Simulation summary

* AlSb (aluminum antimonide): PBE+D3 longitudinal speed of sound in a polycrystal 4.803 km/s, transverse speed of sound in a polycrystal 2.733 km/s, elastic Debye temperature 291.5 K [experiment: longitudinal speed of sound 4.91 km/s, transverse speed of sound 2.84 km/s, Debye temperature 292 K]
* Al3BAs4 (P-43m): DFT (PBE) longitudinal speed of sound in a polycrystal 6.054 km/s, transverse speed of sound in a polycrystal 3.546 km/s, elastic Debye temperature 424.5 K
* PrCd3 (Fm-3m): MACE-MPA-0 (machine-learned potential) (remark: not the ground state) longitudinal speed of sound in a polycrystal 3.145 km/s, transverse speed of sound in a polycrystal 1.651 km/s, elastic Debye temperature 189.1 K
* Sn3SiGe8 (P31m): GFN1-xTB (tight binding) longitudinal speed of sound in a polycrystal 4.410 km/s, transverse speed of sound in a polycrystal 2.236 km/s, elastic Debye temperature 252.1 K
* zinc blende silicon carbide: PET-OMat-S (machine-learned potential) longitudinal speed of sound in a polycrystal 12.01 km/s, transverse speed of sound in a polycrystal 7.640 km/s, elastic Debye temperature 1143 K [experiment: longitudinal speed of sound 11.2 km/s (cubic), Debye temperature 1200 K (3C); SiC (phase not stated): transverse speed of sound 7.54 km/s (ceramic, armour-grade tile, density 3.152 g/cm3, ultrasonic)]
* SnGe5Si10 (P1): GFN1-xTB (tight binding) longitudinal speed of sound in a polycrystal 6.177 km/s, transverse speed of sound in a polycrystal 3.384 km/s, elastic Debye temperature 393.8 K
* InAl7P3As2Sb3 (Pm): PET-OMAD-S (machine-learned potential) longitudinal speed of sound in a polycrystal 5.216 km/s, transverse speed of sound in a polycrystal 2.866 km/s, elastic Debye temperature 326.9 K
* rock-salt ScC (Fm-3m): MACE-MPA-0 (machine-learned potential) longitudinal speed of sound in a polycrystal 7.538 km/s, transverse speed of sound in a polycrystal 3.732 km/s, elastic Debye temperature 532.6 K
* ZnIrHfCa (F-43m): PET-MAD-S 1.6 (machine-learned potential) longitudinal speed of sound in a polycrystal 3.651 km/s, transverse speed of sound in a polycrystal 1.577 km/s, elastic Debye temperature 199.5 K
* zinc blende cadmium selenide: DFT (PBE) longitudinal speed of sound in a polycrystal 3.506 km/s, transverse speed of sound in a polycrystal 1.690 km/s, elastic Debye temperature 182.9 K [experiment: CdSe (P63mc): longitudinal speed of sound 3.57 km/s (single crystal, low temperature, resonant Brillouin scattering), transverse speed of sound 1.54 km/s (single crystal, 300 K, piezoelectrically active shear mode), Debye temperature 180 K]
* BiGa4Sb3 (I4mm): DFT (PBE) longitudinal speed of sound in a polycrystal 2.413 km/s, transverse speed of sound in a polycrystal 1.174 km/s, elastic Debye temperature 131.6 K
* SnSi2Ge3 (Cmc21): PET-MAD-S 1.6 (machine-learned potential) longitudinal speed of sound in a polycrystal 5.219 km/s, transverse speed of sound in a polycrystal 3.071 km/s, elastic Debye temperature 353.7 K